Calculated properties

| Compound | Space group | Case | Functional | Lowest zone-center optical phonon frequency (negative if imaginary) [cm^-1] |
|---|---|---|---|---|
| monoclinic ZrSnS<sub>4</sub> | P2/m | 1 GPa | PBE+D3(BJ) | 43.39 |
| orthorhombic Ge<sub>2</sub>ZrTiO<sub>6</sub> | Pmm2 | - | DFT-PBE | -157.3 |
| monoclinic InGaAlSb<sub>3</sub> | Cm | - | PET-OMAD-S+D3(BJ) (machine-learned potential) | 42.31 |
| rhombohedral Sb | R-3m | +1.5% uniaxial strain along [0001], other dimensions held | PET-OMat-S (machine-learned potential) | 119.4 |